| formula | space group | case | lab value | theory | remark | result |
|---|---|---|---|---|---|---|
| cinnabar (HgS) | P3221 | - | band gap 2.0 eV (α (cinnabar, hexagonal)) | PBE+D3(BJ) | doubtful | calculated largest energy gap near the Fermi level 1.234 eV; calculated occupied-unoccupied gap 1.234 eV |
| (001) B11 TiCu surface | - | 17.5 Å slab | - | DFT-PBEsol | - | DOS within ~0.2 eV of EF 0.937 states/eV per atom |
| tetragonal KInTe2 | I4/mcm | neutral K-on-In antisite (K(In)), 32-atom supercell, elemental reference states | - | DFT-PBEsol | doubtful | defect formation energy 1.17 eV |
| (11-20) rhombohedral ordered AlP0.5As0.5 surface | R3m | 9.9 Å slab | - | HSE03 | - | CBM depth below vacuum 4.47 eV |
| (11-20) trigonal Cd2ZnSTe2 surface | P3m1 | 4.3 Å slab | - | HSE06@PBE | - | calculated lowest direct band-gap energy E_dir 2.917 eV |
| WSSe | - | I replacing S (I(S)) in a sheet, 1 of 12 replaced | - | DFT-PBE | doubtful | vacuum work function 3.51 eV |
| trigonal ordered In0.5Ga0.5Bi | P3m1 | - | - | PET-OMAD-S (machine-learned potential) | - | Voigt–Reuss–Hill shear modulus 14.47 GPa; Young's modulus E in the Hill approximation 38.31 GPa; stiffness matrix element C11 55.25 GPa; stiffness matrix element C12 30.00 GPa; stiffness matrix element C13 21.16 GPa; stiffness matrix element C33 71.62 GPa |
| TlBiSeTe | R3m | (11-20) surface, 4.4 Å film | - | PBE0@PBE | - | calculated lowest direct band-gap energy E_dir 2.529 eV |
| MgGeBr6 | - | Sn replacing Ge (Sn(Ge)) in a sheet, 1 of 4 replaced | - | HSE06@PBE | - | calculated largest energy gap near the Fermi level 3.377 eV; calculated occupied-unoccupied gap 2.622 eV |
| cubic RbCdBr3 | Pm-3m | - | - | rev-vdW-DF2 | - | average volume per atom 33.7 Å³ per atom |
| MgNiO2 | R-3m | (10-10) surface, 3.5 Å film | - | PBEsol+U | - | total magnetic moment per atom 0.50 Bohr magnetons per atom |
| (010) monoclinic Li4GeSiS6 surface | Cm | 5.9 Å slab | - | DFT-PBE | - | CBM depth below vacuum 3.35 eV |
| monoclinic ordered W0.125Mo0.875N | Cm | neutral vacancy on the Mo sublattice (V(Mo)) (site 5 of 5), 32-atom supercell, elemental reference states | - | DFT-r2SCAN | - | defect formation energy 0.88 eV |
| orthorhombic CO2 | Ima2 | P replacing O (P(O)) (site 2 of 3), doped with 12.5% phosphorus | - | DFT (LDA) | - | calculated largest energy gap near the Fermi level 2.471 eV; calculated occupied-unoccupied gap 0.623 eV |
| monoclinic BiSbSe2Te | Cm | Cl replacing Se (Cl(Se)) (site 1 of 4), 1 of 12 replaced | - | DFT (LDA) | doubtful: it includes the strain energy of another functional's geometry | substitutional energy -0.39 eV |
| (001) orthorhombic Li9Bi2Sb surface | Immm | 21.0 Å slab | - | BLYP | - | specific surface energy 0.35 J/m^2 |